{"compound": "Cs2TaBr6", "space_group": "Fm-3m", "method": "PBEsol", "electronic DOS in a window of about ±0.2 eV centered on the Fermi energy [states/eV per atom]": 1.014, "polycrystalline shear modulus in the Voigt-Reuss-Hill approximation [GPa]": 6.72, "Hill-averaged Young's modulus [GPa]": 16.96, "C11 [GPa]": 18.33, "C12 [GPa]": 8.65, "C44 [GPa]": 8.37}
{"compound": "SrMgSi", "space_group": "Pnma", "system": "ε_[100] = +2%, uniaxial", "method": "PET-MAD-S 1.6 (machine-learned potential)", "strain energy per atom [meV/atom]": 2.862, "uniaxial stress (+ tensile, − compressive) [GPa]": 1.783}
{"compound": "Ba2FeGaO5", "space_group": "Ima2", "method": "PBE+U", "lattice parameter a [Å]": 15.69, "unit-cell edge length b [Å]": 5.949, "cell parameter along the c axis [Å]": 5.825}
{"compound": "Mg3NbAu4", "space_group": "P4/mmm", "method": "LDA", "electronic DOS in a window of about ±0.2 eV centered on the Fermi energy [states/eV per atom]": 0.414}